Simulation summary

We ran r²SCAN ΔSCF on r²SCAN+rVV10 geometries on a C atom (in C2H5; bonded to 2 H and C, and to Ir of the surface) of reacted ZnEt2 (split into C2H5Zn (on Ir) and C2H5 (on Ir)) on Ir(111), with a quarter layer of O in fcc hollows (2×2) (coverage 0.98 per nm²) (remark: its lab check passed, but had no case like this; other products may be lower) and found that its C 1s binding energy (referenced to the Fermi level, calibrated to one measured line) is 282.69 eV. When a C atom (in C6H16HfN2; bonded to 2 H, N and C; one of 2 alike) of the adsorbed product of the step O-H* + O-Hf(NEtMe)3* → (O)2Hf(NEtMe)2* + HNEtMe (earlier: Hf(NEtMe)4 binds at O-H and loses NEtMe as HNEtMe) on hydroxylated monoclinic HfO2(001), with 7.6 bridging OH per nm² (coverage 0.95 per nm²) is calculated with PBEsol ΔSCF on r²SCAN+rVV10 geometries (remark: its lab check passed, but had no case like this; the product may have lower forms), the C 1s BE (vs. E_vac of the adsorbate-free surface, one-point calibration to experiment) is 290.71 eV. We ran RPBE ΔSCF on r²SCAN+rVV10 geometries on a C atom (bonded to 3 C and Ru; one of 2 alike) of intact adsorbed tricarbonyl(2,3-dimethylbutadiene)ruthenium on bare Mo(110) slab (coverage 0.89 per nm²) (remark: its lab check passed, but had no case like this; at best metastable, as a reacted form is lower; a charge-transfer final state, so the main line may lie higher) and found that its C 1s binding energy (referenced to the Fermi level, calibrated to one measured line) is 284.92 eV. We ran RPBE ΔSCF on r²SCAN+rVV10 geometries on a C atom (in C4H9O; bonded to 2 H and 2 C; one of 2 alike) of reacted butanal (turned into C4H9O (with H from the slab, on Ru)) on H-covered Ru(0001) (θ = 1 ML, fcc sites) (coverage 0.99 per nm²) (remark: its lab check passed, but had no case like this; other products may be lower; the hole is probably overscreened in this small cell) and found that its C 1s binding energy (referenced to the Fermi level, calibrated to one measured line) is 284.71 eV. We ran r²SCAN ΔSCF on r²SCAN+rVV10 geometries on a surface C atom (bonded to 3 H, and to O of the adsorbate; 0.1 Å below the adsorbate-free surface's top heavy atom) beside reacted H2O2 (split into OH (on Si) and CH4O (with CH3 from the slab, with no bond to the surface)) on SiO₂ (amorphous, Si-CH₃ coverage 4.1 nm⁻²) (coverage 0.69 per nm²) (remark: its lab check passed, but had no case like this; one small patch, and a learned potential made the glass; other products may be lower) and found that its C 1s BE (vs. E_vac of the adsorbate-free surface, one-point calibration to experiment) is 291.52 eV. When a C atom (bonded to 2 H, N and C; one of 3 alike) of intact adsorbed NEt3 on bare TiN(100) (coverage 0.86 per nm²) is calculated with r²SCAN ΔSCF on r²SCAN+rVV10 geometries (remark: its lab check passed, but had no case like this; the hole is probably overscreened in this small cell), the C 1s binding energy (referenced to the Fermi level, calibrated to one measured line) is 287.22 eV. When a C atom (in C5H16NSi2; bonded to 3 H and Si; one of 5 alike) of reacted SiMe3(NHSiMe3) (split into C5H16NSi2 (on Ru) and CH3 (on Ru)) on bare RuAl(110) (coverage 1.00 per nm²) is calculated with r²SCAN ΔSCF on r²SCAN+rVV10 geometries (remark: its lab check passed, but had no case like this; other products may be lower), the C 1s binding energy (referenced to the Fermi level, calibrated to one measured line) is 284.12 eV. We ran PBEsol ΔSCF on r²SCAN+rVV10 geometries on a C atom (bonded to H and 2 C, and to W of the surface) of intact adsorbed Ru(EtCp)2 on bare W(110) slab (coverage 0.88 per nm²) (remark: its lab check passed, but had no case like this; partly dissociated, with a bond stretched by over 18%) and found that its C 1s binding energy (referenced to the Fermi level, calibrated to one measured line) is 283.96 eV.